DFT results

HISS predicts that a germanium dangling bond with two Si back-bonds and one Ge back-bond near the SiO2/Si0.25Ge0.75(001) interface, Si0.25Ge0.75 relaxed (0.9 Å into the Si0.25Ge0.75 from interface 1, total charge 0, reaction: Ge• + HF → Ge-F + H) (remark: one path at one site in one model; the released atom ends up bonded, not free; an end point may not be fully relaxed; not checked against measurements) has an E_IS − E(DB⁰) − E(HF, gas) of -0.12 eV and an apparent activation energy relative to the separated neutral dangling bond and gas-phase HF of 1.40 eV. HSE06 predicts that a near-interface Si dangling bond with three O back-bonds at SiO2/Si(001) (3.1 Å into the amorphous SiO2 from interface 1, total charge 0, reaction: Si• + HF → Si-F + H) (remark: one path at one site in one model; not checked against measurements) has an E_IS − E(DB⁰) − E(HF, gas) of -0.31 eV, an apparent activation energy relative to the separated neutral dangling bond and gas-phase HF of 0.63 eV and a total-energy change from separated reactants to separated products of -1.07 eV.